{"compound": "AgHgCdTe3", "space_group": "C2/m", "system": "(11-2) surface plane", "method": "r²SCAN+rVV10", "surface energy [J/m²]": 0.2}